Simulation summary

[r2SCAN] CrIn2Ni9 (space group P4/mmm): interband ε2 (0.5 eV) = 78, interband ε2 (0.75 eV) = 77, interband ε2 (1 eV) = 80, interband ε2 (1.25 eV) = 57, interband ε2 (1.5 eV) = 44, interband ε2 (2 eV) = 23
[r2SCAN] P2PdSr (space group Cmcm): interband ε2 (3 eV) = 6.1, interband ε2 (5 eV) = 7.2
[r2SCAN] C2TaTi3 (space group R-3m): interband ε2 (3 eV) = 12, interband ε2 (5 eV) = 9.8
[r2SCAN] Al2Ni7Sc3 (space group R-3m): interband ε2 (3 eV) = 11, interband ε2 (5 eV) = 6.5
[r2SCAN] Ti3Ni (space group Pm-3n): interband ε2 (0.5 eV) = 92, interband ε2 (0.75 eV) = 70, interband ε2 (1 eV) = 50, interband ε2 (1.25 eV) = 44, interband ε2 (1.5 eV) = 42, interband ε2 (2 eV) = 27
[r2SCAN] CuPt2Y2 (space group Immm): interband ε2 (0.5 eV) = 52, interband ε2 (0.75 eV) = 42, interband ε2 (1 eV) = 35, interband ε2 (1.25 eV) = 21, interband ε2 (1.5 eV) = 19, interband ε2 (2 eV) = 15
[r2SCAN] Ca4In3 (space group R-3): interband ε2 (0.5 eV) = 91, interband ε2 (0.75 eV) = 70, interband ε2 (1 eV) = 46, interband ε2 (1.25 eV) = 24, interband ε2 (1.5 eV) = 18, interband ε2 (2 eV) = 14
[r2SCAN] CoCuGeNi (space group F-43m): interband ε2 (3 eV) = 9.2, interband ε2 (5 eV) = 8.5